{"compound": "anatase TiO2", "system": "(112) film at -1% biaxial strain, space group C2/c", "method": "HSE06 on r²SCAN+rVV10 geometries", "remark": "not checked against measurements", "calculated band gap [eV]": 3.7}
{"compound": "amorphous InGaZnO4 (cooled at 3 K/ps)", "system": "Ga atom (bonded to 4 O at 1.81 to 1.93 Å), defect-free, quenched sample 2", "method": "DFT (r2SCAN)", "remark": "such values missed their lab check; a learned potential made the glass", "quadrupole coupling C_Q of ⁷¹Ga [MHz]": -16.5, "field-gradient asymmetry η": 0.86}
{"compound": "m-ZrO2", "system": "point defect Sb(Zr), charge 0, spin 1/2, about C1 symmetry, nucleus: Zr with 7 O at 2.05 to 2.28 Å, 3.89 Å from the atom with the most spin", "method": "DD-PBE0 on HSE06 geometries", "remark": "this charge is never the stable one", "quadrupole coupling eQVzz/h of ⁹¹Zr [MHz]": -21.6, "net spin on the atom (in its Voronoi cell) [electrons]": 0.011}
{"compound": "bare Ru(0001) surface", "system": "reaction Ru(EtCp)(dmpd) → C14H19Ru* + H* (by C-H scission; Ru(EtCp)(dmpd) = (2,4-dimethylpentadienyl)(ethylcyclopentadienyl)ruthenium) at a full inhibitor layer of butanal (bound by butanal → C4H7O* + ½ H2; 3.8 per nm²), less one molecule per cell,, 1.57 nm² slab cell, gas phase at 10 Pa", "method": "transition-state theory on r²SCAN+rVV10", "remark": "not checked against measurements; assumes that the H is carried off; with estimated vibrations", "log10 of the net rate per site in s⁻¹, ignoring competing reactions (150 °C)": 2.9, "log10 of the net rate per site in s⁻¹, ignoring competing reactions (250 °C)": 2.2, "log10 of the net rate per site in s⁻¹, ignoring competing reactions (350 °C)": 1.7}
{"compound": "W(NtBu)2(NMe2)2 adsorbed on amorphous HfO2 with 6.7 OH per nm²", "system": "molecular adsorption, coverage 0.42 nm⁻²", "method": "r²SCAN+rVV10", "remark": "one small patch, and a learned potential made the glass; at best metastable, as a reacted form is lower in r2SCAN+rVV10", "shortest bond from adsorbate N to surface Hf [Å]": 2.47, "shortest bond from adsorbate W to surface O [Å]": 2.29, "largest change in W-N bond length on adsorption [Å]": 0.148, "largest change in C-N bond length on adsorption [Å]": 0.031, "largest change in C-H bond length on adsorption [Å]": -0.012}
{"compound": "NH2 adsorbed on H-terminated Si(111), with one H on each top Si atom", "system": "molecular adsorption, coverage 0.87 nm⁻²", "method": "r²SCAN+rVV10", "remark": "not checked against measurements; at best metastable, as a reacted form is lower in r2SCAN+rVV10; a bond of the surface opens", "adsorption energy (negative if bound) [eV]": -1.19}
{"compound": "amorphous SiO2 with 4.1 OH per nm²", "system": "O atom (in C2H6HfO2; bonded to C and Hf; accepting an H bond from O; one of 2 alike) of the adsorbed product of the step O-H* + O-Hf(OMe)3* → (O)2Hf(OMe)2* + MeOH (earlier: Hf(OMe)4 monomer binds at O-H and loses OMe as MeOH), coverage 0.69 per nm²", "method": "PBEsol ΔSCF on r²SCAN+rVV10 geometries", "remark": "not checked against measurements; one small patch, and a learned potential made the glass; the surface is metastable, as it has a lower form; the product may have lower forms", "core-level O 1s binding-energy shift (relative to O bonded to C and Hf in gaseous Hf(OMe)4) [eV]": 0.57}
{"compound": "polar orthorhombic (Pca21) ZrO2 with Mg on 3.12% of the cation sites and compensating vacancies on 1.56% of the O sites", "system": "(001) film at 0% biaxial strain, one quasi-random Zr31MgO63 cell, uniform polarization reversal through the tetragonal structure", "method": "r²SCAN+rVV10", "volume per cation site (at the transition state) [Å³]": 33.90, "calculated band gap (at the transition state) [eV]": 4.4}
{"compound": "Cu4Y3Si4", "space_group": "Immm, no. 71", "system": "r2SCAN-optimized geometry with lattice parameters a < b < c", "method": "r²SCAN+SOC", "ballistic conductance per area (across the (111) plane) [×10¹⁵ S/m²]": 0.292}
{"compound": "H abstraction from adsorbed BH2OC(CH3)(CHC(CH3)(O)), giving BHOC(CH3)(CHC(CH3)(O))* + H*, on Cu(111)", "method": "r²SCAN+rVV10//rev-vdW-DF2", "remark": "not checked against measurements", "reaction energy (each species adsorbed separately) [eV]": 0.24}
{"compound": "gaseous CH2SiH3", "system": "name: silylmethyl radical", "method": "ωB97X-D3(BJ)", "zero-point energy [eV]": 1.291, "lowest harmonic wavenumber [cm-1]": 58, "highest harmonic wavenumber [cm-1]": 3252}
{"compound": "the gas-phase oxidative addition Ni(CO)3 + SiH4 → NiH(SiH3)(CO)3", "method": "PBE0-D3(BJ)//ωB97X-D3(BJ)", "remark": "the same calculation in ωB97M-V missed its lab check on transition metals' reaction enthalpies; a species has a lower, rearranged form", "reaction enthalpy at 298 K [kJ/mol]": 15.6}
{"compound": "dissociative attachment process e + SbF5 → F⁻ + SbF4 in the gas phase", "method": "r²SCAN-D4//ωB97X-D3(BJ)", "remark": "not checked against measurements", "thermochemical threshold energy at 0 K [eV]": 0.86}
{"compound": "the gas-phase dissociation CH2=CMeCOOMe → CH3C(CH2)CO + OCH3", "system": "parent molecule: methyl methacrylate", "method": "CCSD(T)//ωB97X-D3(BJ)", "remark": "not checked against measurements", "bond dissociation energy at 0 K [eV]": 4.23}
{"compound": "the reaction CH3C(CH2)CH3* + O* → CH3C(CH2)CH2* + OH* on Mo(110)", "method": "rev-vdW-DF2", "remark": "this method missed its lab check", "activation barrier from the separately adsorbed reactants [eV]": 1.24}
{"compound": "oxygen vacancy complexed with 2 H in the vicinity of the interface of amorphous Al2O3 with bixbyite-type In2O3(001)", "system": "5.2 Å from interface 1 on the amorphous Al2O3 side", "method": "DFT (r2SCAN)", "remark": "one site in one model; a nearby site is lower; a lower state of another sort isn't counted; a lower structure may be missing; not checked against measurements", "binding energy (positive if bound) relative to 2 free H atoms (charge +2 before and after) [eV]": 6.79, "binding energy (positive if bound) relative to 2 free H atoms (Fermi level at the CBM of bixbyite In2O3) [eV]": 6.79}
{"compound": "beta-Ga2O3", "space_group": "C2/m, no. 12", "system": "point defect V(Ga), at the Ga site with 4 O neighbors (average distance 1.84 Å), spin moment 1 μB in the 0 charge state and 2 μB in the -1 charge state, with the 0 charge state in a metastable structure", "method": "DD-r²SCAN", "remark": "one charge is never the lowest (negative U); may be a broken-symmetry spin state; the host also self-traps holes; such barriers missed their lab check, and real ones can be far lower", "Marcus capture barrier (hole capture at charge -1) [eV]": 0.04}
{"compound": "amorphous phase of In-Ga-Zn-O with 10:1:1 cation stoichiometry", "system": "O atom (bonded to 4 In at 2.12 to 2.30 Å) (the higher in coupling of 2 such), undefected host, quenched structure no. 4", "method": "r²SCAN with semicore states", "remark": "such values missed their lab check; a learned potential made the glass; the sign means little, as η is near 1", "quadrupole coupling C_Q of ¹⁷O [MHz]": 2.41}
{"compound": "zinc-blende GaP", "space_group": "F-43m", "system": "Cu on Ga's site, in its lowest form at each charge", "method": "hybrid DFT (HSE06)", "remark": "not checked against measurements", "lowest principal value of the elastic dipole (positive if it expands the crystal) (charge -1, Fermi level at the valence band top) [eV]": -6.1, "middle principal value of the elastic dipole (positive if it expands the crystal) (charge -1, Fermi level at the valence band top) [eV]": -0.9, "highest principal value of the elastic dipole (positive if it expands the crystal) (charge -1, Fermi level at the valence band top) [eV]": -0.9}
{"compound": "[MnCl(OH)(H2O)4]⁺ cation in water", "system": "octahedron, 2S+1 = 5", "method": "B3LYP-D4/C-PCM with no outer waters", "highest harmonic wavenumber [cm-1]": 3817}
{"compound": "initially clean (10-10) facet of wurtzite-phase ZnO with HBr adsorbed to an areal density of 4.5 × 10¹⁴ cm⁻²", "system": "surface unit cell of 1.34 nm²", "method": "r²SCAN+rVV10", "remark": "from a provisional projection", "mean H-O ICOHP (added H bonded to 1 O) [eV]": -9.13, "mean H-O bond order ICOBI (added H bonded to 1 O)": 0.75}
{"compound": "the transition state of the gas-phase silylation WF6 + SiH2Cl2 → W(SiHCl2)F5 + HF", "system": "singlet path", "method": "ωB97X-D3(BJ)", "W-F distance (breaking bond) [Å]": 2.07, "W-F Mayer bond order (breaking bond)": 0.61, "H-Si distance (breaking bond) [Å]": 1.90, "H-Si Mayer bond order (breaking bond)": 0.24, "W-Si distance (forming bond) [Å]": 2.76, "W-Si Mayer bond order (forming bond)": 0.56}